Simulation summary

AuCoAs2 (space group P-3m1, no. 164), neutral Au on the Co site (Au_Co), 36-atom cell, from the pure elements
functional: rSCAN
remark: doubtful: it includes the strain energy of another functional's geometry
ΔEf: 0.98 eV

In2Al2P3As (space group Pm, no. 6), neutral Al on the In site (Al_In) (next to 1 As and 3 P), 32-atom cell, from the pure elements
functional: SevenNet-l3i5 (machine-learned potential)
ΔEf: -0.83 eV

CdCl2-type CdBr2 (space group R-3m, no. 166), neutral O in an interstitial position (O_i), 36-atom cell, Br-rich
functional: vdW-DF-cx
remark: doubtful: it includes the strain energy of another functional's geometry
ΔEf: 0.59 eV

MgHg3ZnTe5 (space group Imm2), neutral Hg vacancy (site 1 of 3), 30-atom cell, from the pure elements
functional: DFT-PBEsol
ΔEf: 1.93 eV